Calculated properties

surface reaction cyclo[C(CH₂CH₃)CH₂CH₂CHCHCH](ads) → cyclo[C(CH₂CH₃)CH₂CHCHCHCH](ads) + H(ads) on Ru(101̄1) by harmonic transition-state theory on optB88-vdW//rev-vdW-DF2 (remark: the same calculation in rev-vdW-DF2 missed its lab check on barriers) → log10 of the forward rate constant in s⁻¹ (200 °C) 13.0, log10 of the forward rate constant in s⁻¹ (300 °C) 13.1, log10 of the forward rate constant in s⁻¹ (400 °C) 13.1, log10 of the backward rate constant in s⁻¹ (300 °C, per site at unit coverages) 7.2, log10 of the reaction probability per collision from the gas (300 °C) 0.0
MoO₂I₂* → MoO₂I* + I* on Mo(110) already carrying 8.9 × 10¹⁴ C adatoms/cm², lateral cell area: 1.12 nm² by harmonic transition-state theory on optB88-vdW//rev-vdW-DF2 (remark: the same calculation in rev-vdW-DF2 missed its lab check on clean surfaces' barriers; the surface itself rearranges; the layer rearranges into a higher form than its reference, and a lower one may exist; it may split as it lands; the layer has a lower arrangement that the search missed; may include a further rebuilding of the surface) → log10 of the forward rate constant in s⁻¹ (200 °C) 10.9, log10 of the forward rate constant in s⁻¹ (300 °C) 11.2, log10 of the forward rate constant in s⁻¹ (400 °C) 11.3